Relaxed structures from a DFT study of C on Al's site at the threading screw (c-type) dislocation in AlN (P63mc)

They can include metastable forms and reference structures, such as a clean host or a free molecule. Learned potentials proposed many of the starting structures, and made any amorphous part.

The defect in the dipole's cell (Al335CN336, charge +1), relaxed in r2SCAN:
672
Lattice="17.0646 -18.8737 2.4891 20.2065 18.8737 -2.4891 0 0 9.9566" pbc="T T T"
N 26.645 11.685 -1.417
N 17.378 11.67 -1.333
N 15.845 14.325 -1.32
N 20.459 11.692 -1.208
N 23.553 11.695 -1.237
N 18.91 14.407 -1.104
N 22.006 14.406 -1.052
Al 14.23 9.885 -1.023
Al 26.672 9.882 -0.873
Al 15.802 7.218 -0.824
Al 17.353 9.88 -0.767
Al 15.798 12.537 -0.827
N 20.449 17.115 -0.801
Al 25.117 7.189 -0.745
Al 20.454 9.886 -0.656
Al 23.561 9.888 -0.692
Al 25.118 12.58 -0.677
Al 17.349 4.499 -0.556
Al 18.902 7.187 -0.648
Al 22.009 7.187 -0.621
Al 18.899 12.584 -0.627
Al 22.007 12.585 -0.577
Al 20.456 4.492 -0.465
Al 23.573 4.49 -0.518
Al 17.339 15.275 -0.522
Al 20.451 15.28 -0.394
Al 18.907 1.804 -0.229
Al 22.02 1.801 -0.219
N 4.902 4.526 -0.105
N 31.193 1.867 -0.012
Al 23.526 -0.89 0.119
Al 1.797 0.889 0.085
Al 4.892 0.889 0.087
Al 35.955 0.888 0.13
N 7.973 4.62 0.097
Al 14.128 -0.928 0.201
Al 7.932 0.936 0.249
N 9.33 2.079 0.171
N 32.838 4.526 0.211
Al 26.569 -0.929 0.305
Al 32.764 0.932 0.256
N 9.59 7.206 0.406
Al 15.776 -3.587 0.5
Al 25.08 -3.597 0.533
Al 6.445 3.607 0.48
N 11.146 9.888 0.548
N 11.071 -4.498 0.604
N 11.156 4.501 0.59
N 29.788 -4.502 0.672
Al 29.692 -1.499 0.737
Al 11.06 1.502 0.672
N 29.713 4.504 0.685
Al 12.67 -3.527 0.827
Al 7.972 6.352 0.81
N 12.706 7.201 0.761
Al 26.601 -6.347 0.898
Al 31.315 3.532 0.898
Al 9.444 3.774 0.881
N 28.192 7.193 0.883
N 14.255 9.897 0.88
Al 28.074 -3.771 0.954
N 12.874 1.954 1.04
N 26.637 9.878 1.027
N 7.978 -4.482 1.057
N 31.506 -1.954 1.104
N 14.282 4.548 1.098
N 26.621 4.484 1.127
N 15.816 7.207 1.077
N 17.36 9.898 1.132
N 15.804 12.602 1.069
Al 11.132 -6.281 1.183
N 9.56 -1.732 1.222
Al 11.116 6.302 1.169
N 25.084 7.186 1.151
N 20.451 9.894 1.245
N 23.543 9.896 1.209
N 25.092 12.598 1.226
Al 9.576 -8.987 1.323
Al 29.741 -6.299 1.272
N 4.901 -4.472 1.345
N 28.198 1.735 1.287
N 17.347 4.468 1.344
Al 29.783 6.283 1.283
N 18.902 7.179 1.253
N 21.995 7.182 1.281
Al 12.67 8.996 1.319
N 18.904 12.609 1.273
N 21.998 12.604 1.323
N 20.444 4.467 1.437
N 23.543 4.471 1.385
N 17.348 15.317 1.37
Al 9.564 -3.614 1.513
N 6.426 -1.768 1.527
Al 28.225 8.982 1.468
Al 14.221 11.688 1.474
N 20.448 15.309 1.504
Al 8.016 -6.297 1.552
Al 31.334 -3.673 1.632
N 34.405 -1.739 1.626
N 15.773 1.74 1.58
N 25.064 1.768 1.573
Al 28.208 3.618 1.584
Al 12.706 3.676 1.56
Al 14.236 6.34 1.575
Al 26.663 6.297 1.639
Al 15.786 9.004 1.62
N 3.347 -1.763 1.666
N 18.882 1.759 1.673
N 21.985 1.762 1.683
Al 25.106 8.983 1.718
Al 17.339 11.689 1.745
Al 26.653 11.653 1.665
Al 15.764 14.391 1.733
Al 17.335 6.293 1.812
Al 18.893 8.987 1.798
Al 22.001 8.988 1.833
Al 23.554 11.684 1.84
Al 6.466 -3.605 1.915
Al 15.775 3.601 1.915
Al 20.446 6.289 1.912
Al 23.554 6.291 1.862
Al 20.445 11.687 1.868
N 17.309 -0.943 1.995
N 20.425 -0.936 1.987
N 23.524 -0.943 2.026
N 1.792 0.935 1.986
N 4.894 0.94 1.993
N 35.945 0.943 2.025
Al 25.107 3.605 1.967
Al 18.881 14.386 1.971
Al 21.998 14.381 2.024
Al 3.355 -3.597 2.072
N 14.107 -0.988 2.123
N 7.933 0.954 2.115
Al 18.886 3.595 2.076
Al 21.996 3.595 2.092
Al 7.876 -0.875 2.224
N 26.57 -0.944 2.169
Al 32.775 -0.935 2.243
Al 10.667 -0.712 2.206
Al 14.143 0.939 2.188
N 32.745 0.991 2.176
N 18.865 -14.363 2.33
N 18.875 -3.626 2.264
N 21.976 -3.632 2.29
Al 4.888 -0.904 2.333
Al 29.309 0.718 2.269
Al 17.32 0.902 2.338
Al 26.519 0.885 2.277
Al 20.434 17.073 2.27
N 15.752 -14.352 2.425
N 15.769 -3.637 2.398
N 25.092 -3.628 2.439
Al 1.795 -0.903 2.372
Al 35.952 -0.901 2.369
Al 20.432 0.902 2.373
Al 23.525 0.903 2.365
N 10.965 1.005 2.435
N 6.453 3.646 2.387
N 17.327 -11.649 2.525
N 20.414 -11.642 2.495
N 18.875 -8.99 2.466
N 17.349 -6.329 2.508
N 20.403 -6.326 2.454
N 23.535 -6.311 2.543
N 29.601 -1 2.5
N 23.512 -11.643 2.609
N 21.941 -8.991 2.575
N 14.212 -11.666 2.695
N 15.808 -9.011 2.657
N 25.079 -9 2.747
N 14.22 -6.343 2.695
N 12.646 -3.684 2.732
Al 15.751 -1.78 2.732
Al 18.873 -1.791 2.67
Al 21.975 -1.794 2.69
Al 3.347 1.788 2.672
N 9.541 3.706 2.741
N 8 6.341 2.711
N 26.639 -6.33 2.798
N 28.174 -3.7 2.813
Al 25.06 -1.789 2.82
Al 6.423 1.801 2.772
Al 34.39 1.785 2.776
N 31.294 3.693 2.803
Al 17.315 -15.29 2.872
Al 20.417 -15.291 2.854
N 12.663 -8.991 2.897
Al 20.42 -4.498 2.918
Al 14.214 -15.282 3.038
Al 18.875 -12.594 3.025
N 11.084 -11.673 2.999
Al 17.342 -4.498 2.971
Al 23.529 -4.488 3.009
Al 9.484 1.859 3.046
Al 4.889 4.512 2.965
Al 15.785 -12.576 3.132
Al 21.958 -12.569 3.079
Al 20.373 -9.859 3.125
Al 18.883 -7.245 3.09
Al 21.973 -7.18 3.098
N 11.092 -6.301 3.084
Al 28.119 -1.853 3.11
N 11.149 6.281 3.07
Al 17.39 -9.868 3.16
Al 23.494 -9.872 3.228
N 9.543 -8.988 3.222
Al 15.794 -7.204 3.193
N 29.775 -6.279 3.172
Al 14.246 -4.539 3.181
Al 7.967 4.533 3.228
N 29.746 6.308 3.185
N 12.7 8.974 3.22
Al 14.249 -9.888 3.33
Al 25.066 -7.201 3.288
Al 26.6 -4.523 3.299
Al 12.729 -1.958 3.315
Al 32.896 4.547 3.251
Al 12.677 -12.576 3.38
N 9.426 -3.721 3.383
Al 31.371 1.966 3.38
N 28.201 8.993 3.369
N 14.262 11.676 3.371
Al 26.625 -9.878 3.479
Al 12.683 -7.199 3.483
N 7.96 -6.327 3.453
N 31.296 -3.521 3.53
N 12.669 3.523 3.457
N 28.073 3.727 3.454
N 14.247 6.271 3.47
N 26.612 6.332 3.541
Al 9.556 7.196 3.475
N 15.806 8.977 3.518
Al 11.131 -9.893 3.627
Al 28.185 -7.188 3.588
N 25.084 8.996 3.619
Al 11.114 9.889 3.626
N 17.366 11.682 3.641
N 26.637 11.673 3.566
N 15.832 14.389 3.616
Al 11.102 -4.51 3.668
Al 11.072 4.498 3.686
N 17.348 6.265 3.712
N 18.905 8.975 3.697
N 21.998 8.983 3.735
N 23.549 11.7 3.741
Al 9.568 -7.206 3.84
Al 29.701 -4.493 3.768
N 6.428 -3.572 3.825
N 10.967 -1.373 3.798
N 15.788 3.556 3.806
Al 29.748 4.514 3.75
N 20.446 6.269 3.812
N 23.537 6.275 3.765
N 20.456 11.692 3.77
N 29.61 1.378 3.863
N 25.074 3.572 3.877
Al 12.66 7.19 3.85
N 18.909 14.401 3.874
N 22.008 14.407 3.926
N 3.337 -3.567 3.972
N 18.888 3.565 3.975
N 21.984 3.565 3.992
Al 28.22 7.205 3.952
Al 14.223 9.885 3.957
N 7.902 -0.861 4.071
N 14.134 0.856 4.103
N 26.546 0.865 4.126
Al 26.665 9.878 4.109
Al 15.79 12.575 4.128
Al 7.966 -4.591 4.172
Al 9.286 -2.05 4.205
N 4.876 -0.87 4.233
N 32.76 -0.856 4.158
N 17.314 0.863 4.232
Al 14.201 4.486 4.151
Al 26.61 4.592 4.242
Al 15.777 7.189 4.153
Al 25.092 7.218 4.235
Al 17.339 9.882 4.206
N 20.466 17.111 4.171
Al 31.099 -1.76 4.324
N 1.787 -0.871 4.271
N 35.942 -0.866 4.263
N 20.428 0.866 4.272
N 23.516 0.864 4.265
Al 12.473 1.765 4.261
Al 27.928 2.053 4.269
Al 18.887 7.185 4.328
Al 20.446 9.886 4.322
Al 23.552 9.897 4.287
Al 25.117 12.584 4.302
Al 4.898 -4.5 4.422
Al 17.317 4.49 4.419
Al 21.995 7.192 4.358
Al 18.896 12.581 4.351
Al 22.005 12.587 4.401
Al 20.435 4.493 4.513
Al 23.54 4.499 4.463
Al 17.345 15.269 4.455
N 15.822 -1.851 4.629
N 18.9 -1.837 4.571
N 22.004 -1.835 4.592
Al 34.344 -1.795 4.647
N 3.374 1.819 4.572
Al 15.714 1.797 4.601
Al 20.455 15.278 4.58
Al 3.34 -1.804 4.749
Al 6.428 -1.804 4.662
N 25.146 -1.817 4.721
N 6.508 1.82 4.673
Al 18.866 1.8 4.743
Al 25.066 1.802 4.708
N 34.449 1.841 4.671
N 17.312 -15.247 4.771
N 20.42 -15.249 4.754
N 20.423 -4.565 4.824
Al 21.978 1.801 4.766
N 14.208 -15.229 4.934
N 18.876 -12.573 4.924
N 17.363 -4.574 4.874
N 23.563 -4.51 4.911
N 9.687 1.864 4.902
N 4.93 4.515 4.866
N 15.809 -12.514 5.035
N 21.938 -12.513 4.984
N 21.997 -7.188 4.997
N 28.326 -1.862 4.967
N 23.47 -9.864 5.128
N 17.6 -9.741 5.131
N 20.17 -9.733 5.106
N 18.885 -7.491 5.071
N 15.788 -7.224 5.088
N 14.276 -4.619 5.076
N 12.919 -2.077 5.147
Al 17.358 -0.894 5.068
Al 20.448 -0.895 5.066
Al 23.559 -0.893 5.109
Al 1.815 0.888 5.063
Al 4.929 0.885 5.076
Al 35.991 0.89 5.096
N 8.049 4.523 5.118
N 32.916 4.63 5.147
Al 17.305 -17.084 5.174
N 14.284 -9.864 5.228
N 25.101 -7.206 5.184
N 26.682 -4.523 5.19
Al 14.32 -0.941 5.227
Al 26.757 -0.926 5.235
Al 8.12 0.929 5.178
N 31.558 2.087 5.214
N 12.675 -12.521 5.272
Al 18.895 -3.6 5.349
Al 32.952 0.937 5.281
Al 18.871 -14.396 5.408
N 26.643 -9.885 5.378
N 12.66 -7.205 5.385
Al 21.986 -3.604 5.362
N 9.603 7.196 5.373
Al 15.784 -14.367 5.497
N 11.117 -9.881 5.527
N 28.231 -7.203 5.486
Al 20.441 -6.341 5.54
Al 15.811 -3.621 5.459
Al 25.102 -3.582 5.528
Al 6.472 3.587 5.473
N 11.149 9.881 5.526
Al 17.391 -11.667 5.607
Al 20.367 -11.662 5.581
C 18.884 -9.002 5.623
Al 17.339 -6.35 5.587
Al 23.542 -6.276 5.628
N 11.094 -4.501 5.568
Al 11.188 -1.498 5.649
N 11.176 4.5 5.58
Al 23.493 -11.658 5.701
Al 15.849 -8.96 5.73
Al 21.926 -8.935 5.655
N 9.544 -7.197 5.74
N 29.807 -4.503 5.662
Al 29.829 1.506 5.715
N 29.734 4.51 5.65
N 12.702 7.188 5.747
Al 14.256 -11.66 5.772
Al 25.055 -8.986 5.818
Al 14.267 -6.344 5.793
Al 9.575 3.531 5.803
Al 8.014 6.297 5.781
Al 26.64 -6.296 5.869
Al 12.804 -3.769 5.86
Al 28.206 -3.529 5.876
Al 31.447 3.778 5.932
N 28.191 7.21 5.854
N 14.258 9.879 5.856
Al 12.704 -8.991 5.968
N 9.376 -1.954 6.018
N 14.269 4.482 6.034
N 15.81 7.184 6.049
N 26.648 9.902 6.009
N 15.844 12.543 6.029
Al 11.133 -11.675 6.083
Al 11.131 -6.299 6.148
N 7.967 -4.547 6.076
N 28.016 1.961 6.081
N 26.61 4.554 6.147
N 25.081 7.211 6.136
N 17.368 9.873 6.106
N 12.687 1.735 6.198
Al 11.113 6.283 6.159
N 18.904 7.173 6.229
N 20.455 9.891 6.224
N 23.545 9.905 6.188
N 25.105 12.61 6.202
Al 9.584 -8.99 6.296
Al 29.737 -6.283 6.261
N 4.9 -4.466 6.323
N 31.321 -1.732 6.264
N 17.347 4.47 6.323
Al 29.781 6.305 6.251
N 21.997 7.182 6.259
Al 12.673 8.984 6.297
N 18.916 12.597 6.253
N 22.007 12.606 6.302
N 20.449 4.467 6.415
N 23.545 4.469 6.363
Al 28.231 8.998 6.447
Al 14.238 11.668 6.44
N 17.38 15.303 6.365
Al 9.543 -3.674 6.538
N 15.821 1.769 6.505
Al 12.682 3.617 6.489
Al 14.231 6.297 6.529
N 20.469 15.308 6.48
Al 8.011 -6.338 6.554
Al 31.31 -3.615 6.561
N 3.364 -1.761 6.65
N 34.452 -1.769 6.551
N 6.475 -1.741 6.558
N 25.114 1.743 6.605
N 18.9 1.763 6.644
Al 28.187 3.679 6.61
Al 26.659 6.342 6.641
Al 15.787 8.985 6.593
Al 26.676 11.688 6.643
N 22.004 1.76 6.667
Al 25.11 9.004 6.7
Al 17.361 11.653 6.722
Al 15.844 14.284 6.731
Al 17.338 6.291 6.79
Al 23.558 6.293 6.84
Al 18.901 8.977 6.776
Al 22.007 8.988 6.812
Al 20.458 11.682 6.847
Al 23.565 11.692 6.818
Al 6.473 -3.601 6.894
Al 15.781 3.606 6.892
Al 25.116 3.602 6.946
Al 20.45 6.287 6.891
N 17.354 -0.938 6.972
N 20.454 -0.933 6.965
N 23.572 -0.94 7.004
N 1.819 0.932 6.963
N 4.939 0.938 6.971
N 35.989 0.94 7.001
Al 18.912 14.375 6.952
Al 22.017 14.382 7.002
N 17.327 -17.051 7.073
Al 3.361 -3.595 7.054
N 14.312 -0.949 7.091
N 32.949 0.949 7.146
N 8.144 0.984 7.099
Al 18.892 3.597 7.051
Al 22.004 3.595 7.073
N 18.886 -8.985 7.195
N 18.891 -3.622 7.246
N 26.779 -0.979 7.154
Al 8.106 -0.94 7.166
Al 30.211 -0.713 7.246
Al 11.576 0.719 7.181
Al 14.368 0.88 7.199
Al 26.747 0.943 7.221
N 18.88 -14.365 7.308
N 21.996 -3.624 7.259
Al 1.814 -0.905 7.35
Al 4.928 -0.905 7.316
Al 32.999 -0.881 7.254
Al 35.991 -0.905 7.342
Al 17.358 0.907 7.312
Al 23.566 0.904 7.348
Al 20.473 17.071 7.255
N 15.774 -14.345 7.396
N 20.444 -6.305 7.418
N 15.788 -3.632 7.363
N 25.117 -3.623 7.423
N 11.282 -0.998 7.409
Al 20.452 0.905 7.351
N 6.484 3.628 7.369
N 17.339 -11.674 7.487
N 20.425 -11.678 7.46
N 21.982 -8.975 7.534
N 17.328 -6.31 7.467
N 23.548 -6.304 7.527
N 29.92 1.005 7.475
N 23.534 -11.668 7.595
N 15.79 -8.976 7.611
Al 3.374 1.785 7.646
N 14.238 -11.629 7.67
N 25.09 -9.004 7.716
N 14.233 -6.325 7.693
N 12.702 -3.698 7.72
Al 18.901 -1.785 7.651
Al 22.006 -1.788 7.663
Al 6.499 1.774 7.708
N 9.603 3.684 7.709
N 8.028 6.341 7.673
Al 20.434 -15.294 7.831
N 26.657 -6.341 7.76
N 28.233 -3.684 7.782
Al 15.821 -1.791 7.75
Al 25.135 -1.77 7.756
Al 34.459 1.794 7.796
N 31.346 3.705 7.791
Al 17.33 -15.29 7.85
N 12.663 -8.977 7.869
Al 17.347 -4.487 7.948
Al 20.442 -4.481 7.898
Al 14.236 -15.268 7.999
Al 18.884 -12.604 8.024
N 11.097 -11.656 7.986
Al 20.433 -9.888 8.02
Al 18.891 -7.186 7.978
N 11.095 -6.274 8.05
Al 23.544 -4.478 7.992
Al 12.76 -1.85 8.024
Al 4.911 4.484 7.951
Al 15.788 -12.58 8.113
Al 21.977 -12.592 8.066
Al 17.342 -9.892 8.061
Al 21.99 -7.176 8.096
Al 31.401 1.858 8.087
N 11.158 6.299 8.061
Al 23.52 -9.886 8.21
N 9.547 -8.966 8.199
Al 15.8 -7.191 8.2
N 29.781 -6.303 8.163
Al 14.274 -4.518 8.209
Al 26.63 -4.537 8.228
Al 8 4.539 8.157
N 29.745 6.285 8.152
N 12.708 8.983 8.197
Al 14.249 -9.863 8.316
Al 25.079 -7.204 8.257
Al 9.517 1.959 8.294
Al 32.92 4.528 8.277
N 28.201 8.982 8.348
N 14.267 11.672 8.342
Al 12.715 -12.519 8.368
N 8 -6.268 8.45
N 31.448 -3.721 8.431
N 9.577 -3.519 8.437
Al 28.152 -1.958 8.36
N 12.823 3.72 8.36
N 14.289 6.325 8.431
Al 26.63 -9.89 8.455
Al 12.683 -7.186 8.458
N 28.224 3.526 8.508
N 26.651 6.276 8.536
Al 9.564 7.196 8.46
N 15.819 8.992 8.494
Al 11.131 -9.875 8.609
Al 28.189 -7.198 8.571
Al 11.146 4.51 8.646
N 25.098 8.982 8.599
Al 11.12 9.883 8.605
Al 11.173 -4.491 8.666
Al 29.775 -4.511 8.728
Al 29.819 4.497 8.747
N 17.363 6.274 8.693
N 23.551 6.267 8.74
N 18.915 8.972 8.678
N 22.005 8.98 8.713
Al 9.585 -7.185 8.831
N 6.459 -3.556 8.785
N 29.912 -1.369 8.842
N 11.28 1.374 8.778
N 15.82 3.57 8.803
N 25.106 3.559 8.837
N 20.458 6.268 8.791
Al 12.679 7.204 8.817
Al 28.234 7.19 8.942
N 3.359 -3.566 8.953
N 14.346 0.86 9.048
N 18.911 3.566 8.951
N 22.007 3.566 8.972
Al 8.046 -4.483 9.13
N 8.114 -0.858 9.081
N 32.975 -0.86 9.103
N 26.759 0.863 9.137
Al 14.282 4.59 9.149
Al 31.593 -2.048 9.247
Al 9.773 -1.762 9.242
N 1.818 -0.871 9.249
N 4.933 -0.867 9.209
N 36 -0.867 9.242
N 17.371 0.868 9.212
N 20.46 0.871 9.25
N 23.575 0.867 9.241
Al 12.962 2.049 9.184
Al 26.691 4.486 9.2
Al 28.421 1.766 9.304
Al 4.929 -4.489 9.398
N 3.346 1.822 9.545
Al 6.533 -1.797 9.579
N 18.872 -1.82 9.551
N 21.982 -1.825 9.563
N 6.432 1.837 9.605
Al 15.819 1.804 9.64
Al 25.173 1.797 9.625
N 20.435 -15.254 9.73
Al 3.38 -1.801 9.72
N 15.74 -1.821 9.653
N 25.072 -1.831 9.651
Al 34.451 -1.802 9.686
N 34.373 1.825 9.699
N 17.325 -15.251 9.75
N 20.428 -4.515 9.799
N 14.221 -15.239 9.905
N 18.878 -12.569 9.918
N 20.409 -9.872 9.925
N 18.877 -7.221 9.885
N 17.317 -4.516 9.851
N 23.54 -4.514 9.891
N 12.56 -1.86 9.881
N 15.779 -12.554 10.014
N 21.976 -12.564 9.966
N 17.345 -9.874 9.965
N 21.98 -7.195 9.992
Al 20.431 -0.889 10.042
N 23.518 -9.878 10.108
N 15.775 -7.2 10.094
N 26.606 -4.619 10.125
N 14.197 -4.519 10.099
Al 17.318 -0.885 10.056
Al 17.333 -17.087 10.155
N 14.228 -9.864 10.216
N 25.081 -7.233 10.157
N 27.964 -2.078 10.193
N 12.675 -12.537 10.266
Al 18.879 -3.582 10.321
Al 21.979 -3.587 10.343
Al 18.881 -14.394 10.387
N 26.655 -9.888 10.359
N 12.642 -7.195 10.355
Al 15.785 -14.38 10.477
Al 20.421 -11.672 10.533
N 11.102 -9.881 10.508
Al 18.881 -8.983 10.547
N 28.22 -7.209 10.474
Al 17.346 -6.291 10.546
Al 20.417 -6.29 10.491
Al 17.34 -11.674 10.564
Al 21.955 -8.982 10.61
Al 23.53 -6.286 10.6
Al 23.513 -11.674 10.667
Al 15.807 -8.988 10.696
N 9.544 -7.19 10.728
Al 14.246 -11.666 10.756
Al 25.064 -9.002 10.801
Al 14.229 -6.292 10.762
Al 12.683 -8.982 10.951
Al 11.129 -11.68 11.057
N 17.3 -17.052 12.056
